Crystal & Symmetry & Method & 5d-projected local density of states at the Fermi level per eV per lanthanum atom & 4f-projected local density of states at the Fermi level per eV per lanthanum atom & 3d-projected local density of states at the Fermi level per eV per copper atom & 3d-projected local density of states at the Fermi level per eV per manganese atom & 2p-projected local density of states at the Fermi level per eV per oxygen atom \\
\hline
La8CuMn7O24 & P4/mmm & r2SCAN+U & 0.002 & 0.002 & 0.31 & 0.20 & 0.047 \\